Simulation summary

| Crystal | Symmetry | Functional | Remark | Result | experiment |
|---|---|---|---|---|---|
| half-Heusler ZnLiP | - | DFT (PBEsol) | - | ν_VRH 0.190; aggregate compressional wave velocity VP 6.184 km/s; polycrystalline transverse sound velocity 3.827 km/s; Debye characteristic temperature from elastic data 507.0 K | - |
| α-quartz SiO2 | P3_221, No. 154 | DFT (PBEsol) | doubtful | ν_VRH 0.082 | Poisson's ratio = 0.078 (α-quartz, single crystal, 298 K, adiabatic, isotropic average from single-crystal data) |